DFT results

1. (100)-oriented YGe surface (Pnma), 11.8 Å thick: DFT-LDA calculated energy band gap 0.00 eV; vs observed: bulk YGe (Cmcm): band gap 0 eV (metallic, no gap)
2. MgYPd, (001) film, about 13 Å thick (on the ordered crystal's own axes), with Lu for the outermost Y: SOGGA calculated energy band gap 0.00 eV